{"formula": "SnSi2Ge2C", "sg": "Pc", "case": "SL with (m, n) = (2, 2)", "xc": "HSE06", "computed bandgap [eV]": 0.00}
{"formula": "Sc3InS6", "sg": "R3", "xc": "HSE06", "volume per atom [Å^3/atom]": 21.4}
{"formula": "CsBaSb", "sg": "P4/nmm", "xc": "WC", "remark": "doubtful: it includes the strain energy of another functional's geometry", "formation energy [eV per atom]": -0.77}
{"formula": "BaSiGe", "sg": "P2/m", "case": "SL with (m, n) = (1, 1)", "xc": "PBEsol", "remark": "doubtful: two programs disagree under PBEsol", "real refractive index (589 nm)": 3.541}